First-principles data

BEEF-vdW gives Ca2PtCuAl4 (space group Pm) a density of states within about 0.4 eV of the Fermi level of 0.392 states/eV per atom.
rMS-RPBEl gives PtNb₂Se₆ (space group C2/m) a density of states within about 0.4 eV of the Fermi level of 0.199 states/eV per atom.
optB88-vdW gives a neutral Ru-on-Pt antisite defect (5-fold site) in Ca₂RuPt₃Si₄ (space group P4̄m2) (30-atom cell) a density of states within about 0.4 eV of the Fermi level of 0.434 states/eV per atom.
PBEsol gives YHg₃ (space group P6₃/mmc) a density of states within about 0.4 eV of the Fermi level of 0.514 states/eV per atom.
OFR2 gives Ba₅SbP₂ (space group Fmmm) a density of states within about 0.4 eV of the Fermi level of 0.539 states/eV per atom.
r²SCAN predicts that a neutral vacant vanadium site in VRuFePt (space group Pmmm) (32-atom cell) (remark: doubtful) has a density of states within about 0.4 eV of the Fermi level of 0.792 states/eV per atom, a spin polarisation near the Fermi level of -38.67 %, a net spin moment of the cell of 23.33 μB and a largest spin moment on one atom of 3.232 μB.
vdW-DF2 gives ordered Ti₄Al₂.₅Ga₀.₅ (space group Immm) a density of states within about 0.4 eV of the Fermi level of 0.695 states/eV per atom.
rVV10 gives Ta incorporated on the Nb sublattice in NbWV₂S₈ (space group P3m1) (1 in 4) a density of states within about 0.4 eV of the Fermi level of 0.409 states/eV per atom, a spin polarisation near the Fermi level of -21.42 %, a net spin moment of the cell of 7.28 μB and a largest spin moment on one atom of 0.837 μB.
HISS gives MnFeSi (space group P6̄2m) a density of states within about 0.4 eV of the Fermi level of 0.217 states/eV per atom, a spin polarisation near the Fermi level of -20.65 % and a largest spin moment on one atom of 3.724 μB.
r²SCAN predicts that a neutral Si vacancy (next to 2 Si, 2 Ti and 2 V) in TiTa2VSi8 (space group C2) (36-atom cell) has a density of states within about 0.4 eV of the Fermi level of 0.380 states/eV per atom.
HSE12s predicts that Cd substituting for Pd (site 2 of 3) in Mg2Pd3Sn2 (space group R3m) (1 in 12) has a density of states within about 0.4 eV of the Fermi level of 0.320 states/eV per atom.
HSE06 gives a neutral Hf-on-Sc antisite defect in ScHf₂Pt₂ (space group P4/mbm) (30-atom cell) a density of states within about 0.4 eV of the Fermi level of 0.667 states/eV per atom.
LDA gives Hf2ZrIr9 (space group P4/mmm) a density of states within about 0.4 eV of the Fermi level of 0.745 states/eV per atom.
vdW-DF-cx predicts that a neutral vacant Ti site (site 3 of 3) in Ti₄Mo₃Al₉ (space group P4/mmm) (32-atom cell) has a density of states within about 0.4 eV of the Fermi level of 0.637 states/eV per atom.
LDA predicts that W2VMoS2Te5Se (space group P1) has a density of states within about 0.4 eV of the Fermi level of 0.441 states/eV per atom.
HSE06 predicts that Li incorporated on the Nb sublattice in L12 NbIr₃ (1 in 8) has a density of states within about 0.4 eV of the Fermi level of 0.360 states/eV per atom.